{"formula": "adsorbate-free Co(0001)", "case": "surface Co atom (bonded to H and 9 Co; level with the adsorbate-free surface's top heavy atom; one of 4 alike) beside reacted H2S (split into S (on Co) and 2 × H (on Co)), surface concentration Γ = 1.19 nm⁻²", "xc": "r2SCAN ΔSCF on r2SCAN+rVV10 geometries", "remark": "its calibration, in a metal, may not carry over; other products may be lower; about the mean of a spin-split line", "core-level Co 2p3/2 binding energy (from the Fermi level, calibrated to one measured line) [eV]": 778.40}